{"formula": "BeGeLi₂O₄", "sg": "I-4, tetragonal", "xc": "HSE06", "calculated lowest direct bandgap [eV]": 6.53}
{"formula": "I₄Nb₂O₃", "sg": "C2, monoclinic", "xc": "HSE06+D3", "calculated lowest direct bandgap [eV]": 1.46, "calculated band gap in the presence of spin-orbit coupling [eV]": 1.34, "ρ_calc [g/cc]": 5.14, "formation energy with respect to competing phases [meV per atom]": 40}
{"formula": "Ac₂BaGe₂O₈", "sg": "R-3m, rhombohedral", "xc": "HSE06", "calculated lowest direct bandgap [eV]": 5.85}
{"formula": "LiNa₅O₆", "sg": "P-62m, hexagonal", "xc": "HSE06", "calculated lowest direct bandgap [eV]": 3.79}
{"formula": "BaLiO₄V", "sg": "P6₃, hexagonal", "xc": "HSE06", "calculated lowest direct bandgap [eV]": 5.59}
{"formula": "ClH₅Y₂", "sg": "R3m, rhombohedral", "xc": "HSE06", "calculated lowest direct bandgap [eV]": 2.45}
{"formula": "tin(II) telluride", "sg": "Pnma, orthorhombic", "xc": "HSE06", "calculated lowest direct bandgap [eV]": 0.95, "experiment": "SnTe (Fm-3m): band gap = 0.3 eV (0 K)"}
{"formula": "beta-HfNBr", "sg": "R-3m", "xc": "HSE06", "calculated lowest direct bandgap [eV]": 3.47}
{"formula": "AuBa₂LiSb₂", "sg": "Pmmn, orthorhombic", "xc": "HSE06", "calculated lowest direct bandgap [eV]": 0.70}
{"formula": "orthorhombic bismuth ferrite", "xc": "HSE06", "calculated lowest direct bandgap [eV]": 2.97, "ρ_calc [g/cc]": 8.73, "formation energy with respect to competing phases [meV per atom]": 55, "experiment": "BiFeO3 (rhombohedral R3c): density = 8.33 g/cm³ (powder, X-ray density, XRD Rietveld)"}
{"formula": "pyrochlore lutetium hafnate", "xc": "HSE06", "calculated lowest direct bandgap [eV]": 4.29, "calculated band gap in the presence of spin-orbit coupling [eV]": 4.23, "ρ_calc [g/cc]": 9.72, "formation energy with respect to competing phases [meV per atom]": 80, "experiment": "Lu2Hf2O7 (disordered fluorite, Fm-3m): density = 9.4 g/cm³ (approximate value)"}
{"formula": "As₂BiI₃Te₃", "sg": "C2/m, monoclinic", "xc": "r²SCAN+rVV10", "calculated lowest direct bandgap [eV]": 1.16}
{"formula": "CaO₂Pt", "sg": "C2/m, monoclinic", "xc": "HSE06", "calculated lowest direct bandgap [eV]": 3.83, "ρ_calc [g/cc]": 8.33, "formation energy with respect to competing phases [meV per atom]": 72}
{"formula": "AgTeO3", "sg": "P21/m", "xc": "HSE06", "calculated lowest direct bandgap [eV]": 2.88}
{"formula": "ClCs₅S₂", "sg": "P2₁/c, monoclinic", "xc": "HSE06", "calculated lowest direct bandgap [eV]": 3.05}
{"formula": "BaF₆Sr₂", "sg": "P-3m1, trigonal", "xc": "PBE0", "calculated lowest direct bandgap [eV]": 9.63, "ρ_calc [g/cc]": 4.49, "formation energy with respect to competing phases [meV per atom]": 14}
{"formula": "Au₅S₂Se", "sg": "C2/m, monoclinic", "xc": "HSE06", "calculated lowest direct bandgap [eV]": 2.04}
{"formula": "Cd₄Na₂S₅", "sg": "I-4, tetragonal", "xc": "r²SCANh", "calculated lowest direct bandgap [eV]": 2.42, "ρ_calc [g/cc]": 3.99, "formation energy with respect to competing phases [meV per atom]": 63}
{"formula": "Br₉Cs₃N₂", "sg": "Cm, monoclinic", "xc": "HSE06", "calculated lowest direct bandgap [eV]": 2.59}
{"formula": "AgLiO", "sg": "I4/mmm, tetragonal", "xc": "HSE06", "calculated lowest direct bandgap [eV]": 3.07}
{"formula": "NaMnF3", "sg": "Fddd", "xc": "r²SCAN+U", "calculated lowest direct bandgap [eV]": 3.52}
{"formula": "rock-salt BaSe", "sg": "Fm-3m", "xc": "HSE06", "calculated lowest direct bandgap [eV]": 3.07, "experiment": "smallest direct gap = 3.66 eV (NaCl structure, 2 K, at X)"}
{"formula": "Cl₂CsI₂Lu", "sg": "P2/c, monoclinic", "xc": "HSE06", "calculated lowest direct bandgap [eV]": 4.68}
{"formula": "BiBrLu₄O₄", "sg": "Cmmm, orthorhombic", "xc": "HSE06", "calculated lowest direct bandgap [eV]": 1.81}
{"formula": "Al₂RaTe₄", "sg": "P4/nbm, tetragonal", "xc": "r²SCAN+rVV10", "calculated lowest direct bandgap [eV]": 2.02}
{"formula": "LiO₆P₂Rb", "sg": "C2, monoclinic", "xc": "HSE06", "calculated lowest direct bandgap [eV]": 7.50}
{"formula": "MgWN2", "sg": "P63/mmc", "xc": "HSE06", "calculated lowest direct bandgap [eV]": 2.41}
{"formula": "BrCuSe₃Y₂", "sg": "P3m1, trigonal", "xc": "HSE06", "calculated lowest direct bandgap [eV]": 2.26}
{"formula": "BiI₂NaS", "sg": "Cmcm, orthorhombic", "xc": "HSE06", "calculated lowest direct bandgap [eV]": 1.67}
{"formula": "Ag₂F₆Pd", "sg": "P-31m, trigonal", "xc": "HSE06", "calculated lowest direct bandgap [eV]": 2.30}
{"formula": "barium oxide", "sg": "R3m, rhombohedral", "xc": "HSE06", "calculated lowest direct bandgap [eV]": 3.85, "experiment": "BaO (NaCl type, Fm-3m): smallest direct gap = 3.98 eV (single crystal, 2 K, direct gap at X point)"}
{"formula": "AgFSeSr", "sg": "P4/nmm, tetragonal", "xc": "HSE06", "calculated lowest direct bandgap [eV]": 2.12}